{"formula": "PbSi4C", "sg": "Imm2", "case": "-3.6% uniaxial strain along [010], other dimensions held", "xc": "optB88-vdW", "remark": "doubtful", "energy difference ΔE with respect to the unstrained lattice [meV per atom]": 13.18}
{"formula": "MgCu2SnSeTe3", "sg": "Cm", "xc": "r2SCAN50", "calculated minimum vertical band gap [eV]": 3.072}
{"formula": "Ta4W3", "sg": "I4/mmm", "xc": "r2SCAN", "calculated electronic band gap [eV]": 0.00}
{"formula": "ordered Mg0.5Zn0.5PbAs2", "sg": "I-4, no. 82", "xc": "MACE-MPA-0 (machine-learned potential)", "heat of formation [eV atom⁻¹]": -0.06}
{"formula": "InP", "sg": "P63/mmc, no. 194", "case": "at 2 GPa", "xc": "r2SCAN+rVV10", "mean density of states in a window of roughly ±0.2 eV centred on EF [states/eV per atom]": 0.303, "average vF [10⁵ m/s]": 6.168}
{"formula": "PdAuCuSn2", "sg": "P3m1", "xc": "HSE06", "heat of formation [eV atom⁻¹]": -0.26}
{"formula": "MgTe", "sg": "R-3m, no. 166", "case": "uniaxially strained by -1% along [11-20]", "xc": "vdW-DF", "wavenumber of the lowest-lying optical phonon at the Brillouin zone centre (negative if imaginary) [cm⁻¹]": 60.29}
{"formula": "V4AuSiC2", "sg": "P-6m2, no. 187", "xc": "PBEsol", "V/N [A^3/atom]": 11.6}